Calculated properties

a single W adatom on two layers of pseudomorphic Ag on Mo(110) was studied in r2SCAN+rVV10 (remark: not checked against measurements; a lower route may have been missed; the adatom is metastable, as it's lower once it enters or rearranges the surface; it may sink or react before it hops; the added element's arrangement is assumed), where its barrier for exchange with a surface atom equals 0.707 eV.

a single Co adatom on Al(111) with Zn in a quarter of its top layer was studied in RPBE (remark: not checked against measurements; the search for paths was incomplete; a lower route may have been missed; the adatom is metastable, as it's lower once it enters or rearranges the surface; a saddle lies slightly off the traced path; functionals disagree on its spin; the added element's arrangement is assumed), where its barrier for exchange with a surface atom equals 0.172 eV.

Within RPBE, an isolated Ru adatom on a pseudomorphic Zn monolayer on Cu(111) (remark: not checked against measurements; the adatom is only metastable, as it can enter the surface; the adatom is metastable, as it's lower once it enters or rearranges the surface; functionals disagree on its spin; the added element's arrangement is assumed) is found to have a barrier for exchange with a surface atom of 0.896 eV.

Within RPBE, a single Zr atom adsorbed on Au(100) (remark: the same calculation in r2SCAN+rVV10 missed its lab check on barriers; the adatom is metastable, as it's lower once it enters or rearranges the surface) is found to have a barrier for exchange with a surface atom of 0.005 eV.